Calculated properties

* gas-phase dissociation Hf(MeCp)Me(OMe)⁻ → HfMe(OMe)⁻ + MeCp: ωB97M-V//ωB97X-D3(BJ) (remark: not checked against measurements; more diffuse functions might bind the anion more) ΔE_diss(0 K) 4.24 eV
* the gas-phase dissociation WFCl4⁻ → WFCl3 + Cl⁻: ωB97M-V//ωB97X-D3(BJ) (remark: not checked against measurements) ΔE_diss(0 K) 2.75 eV
* anion dissociation (NiHBr⁻ → NiBr + H⁻, gas phase): ωB97M-V//ωB97X-D3(BJ) (remark: not checked against measurements) ΔE_diss(0 K) 4.11 eV
* gas-phase dissociation OtBu⁺ (rearranged) → tBu + O⁺, parent molecule: tert-butoxyl radical: ωB97M-V//ωB97X-D3(BJ) (remark: not checked against measurements; unsure, as CCSD(T) disagrees) ΔE_diss(0 K) 11.93 eV
* gas-phase dissociation InMe(CF3)⁺ → InMe⁺ + CF3: ωB97M-V//ωB97X-D3(BJ) (remark: not checked against measurements) ΔE_diss(0 K) 1.88 eV
* gas-phase dissociation MoCl4(NCMe)2⁺ → MoCl4(NCMe)⁺ + MeCN, NCMe: acetonitrile: ωB97M-V//ωB97X-D3(BJ) (remark: not checked against measurements) ΔE_diss(0 K) 1.22 eV
* Hf(NCO)₃⁺ → NCO⁺ + Hf(NCO)₂ (gas phase): ωB97M-V//ωB97X-D3(BJ) (remark: not checked against measurements) ΔE_diss(0 K) 9.69 eV
* the gas-phase dissociation PbCl4⁺ → PbCl3 + Cl⁺: ωB97M-V//ωB97X-D3(BJ) (remark: not checked against measurements) ΔE_diss(0 K) 4.50 eV
* bond cleavage in gaseous MoHCl⁻ yielding MoCl⁻ and a neutral H atom: ωB97M-V//ωB97X-D3(BJ) (remark: not checked against measurements; a ground state's spin is unsure) ΔE_diss(0 K) 3.10 eV
* bond cleavage in gaseous WCl₂Br₃⁻ yielding WCl₂Br₂⁻ and a neutral Br atom: ωB97M-V//ωB97X-D3(BJ) (remark: not checked against measurements; far from the other functionals) ΔE_diss(0 K) 3.18 eV
* dissociation of Ru(CO)₄(PF₃)⁺ into Ru(CO)₃(PF₃)⁺ and CO in the gas phase: ωB97M-V//ωB97X-D3(BJ) (remark: not checked against measurements; far from the other functionals) ΔE_diss(0 K) 1.19 eV
* bond cleavage in gaseous ScI₂(OH)⁻ yielding ScI(OH)⁻ and a neutral I atom: ωB97M-V//ωB97X-D3(BJ) (remark: not checked against measurements) ΔE_diss(0 K) 4.13 eV
* formation of the NH₂⁻ fragment ion from gas-phase Si(NH₂)₃⁻ by neutral loss of Si(NH₂)₂: ωB97M-V//ωB97X-D3(BJ) (remark: not checked against measurements) ΔE_diss(0 K) 2.41 eV
* the gas-phase dissociation MoH2Cl2⁺ (rearranged) → MoHCl2 + H⁺: ωB97M-V//ωB97X-D3(BJ) (remark: not checked against measurements; a ground state's spin is unsure) ΔE_diss(0 K) 7.21 eV
* gas-phase dissociation SiMe2(nPr)⁻ → SiMe2 + nPr⁻: ωB97M-V//ωB97X-D3(BJ) (remark: not checked against measurements) ΔE_diss(0 K) 3.49 eV
* anion dissociation (IrF₅⁻ → IrF₄ + F⁻, gas phase): ωB97M-V//ωB97X-D3(BJ) (remark: not checked against measurements; includes a large, rough spin-orbit shift) ΔE_diss(0 K) 3.62 eV
* gas-phase dissociation ZnCpEt⁻ (rearranged) → ZnEt + Cp⁻: ωB97M-V//ωB97X-D3(BJ) (remark: not checked against measurements; the ion is at best metastable) ΔE_diss(0 K) 1.06 eV
* gas-phase dissociation ZnEtCl⁻ → ZnCl + C2H5⁻: ωB97M-V//ωB97X-D3(BJ) (remark: not checked against measurements) ΔE_diss(0 K) 3.39 eV
* gas-phase dissociation Sn(NEtMe)2⁺ → Sn(NEtMe) + NEtMe⁺ (rearranged): ωB97M-V//ωB97X-D3(BJ) (remark: not checked against measurements) ΔE_diss(0 K) 0.74 eV
* gas-phase dissociation CH2SiMe3⁻ → CH3Si(CH2)CH3⁻ + CH3, parent molecule: trimethylsilylmethyl radical: ωB97M-V//ωB97X-D3(BJ) (remark: not checked against measurements) ΔE_diss(0 K) 3.40 eV
* anion dissociation (GeCl₂Br⁻ → GeClBr + Cl⁻, gas phase): ωB97M-V//ωB97X-D3(BJ) (remark: not checked against measurements) ΔE_diss(0 K) 2.23 eV
* gas-phase dissociation Co(MeCp)H⁺ (rearranged) → CoH⁺ + MeCp: ωB97M-V//ωB97X-D3(BJ) (remark: not checked against measurements) ΔE_diss(0 K) 3.93 eV
* loss of F⁺ from gas-phase GeF₄⁺ leaving neutral GeF₃: ωB97M-V//ωB97X-D3(BJ) (remark: not checked against measurements; unsure, as CCSD(T) disagrees) ΔE_diss(0 K) 7.94 eV
* gas-phase dissociation TiCpCl⁻ → TiCp⁻ + Cl: ωB97M-V//ωB97X-D3(BJ) (remark: not checked against measurements; a ground state's spin is unsure) ΔE_diss(0 K) 5.47 eV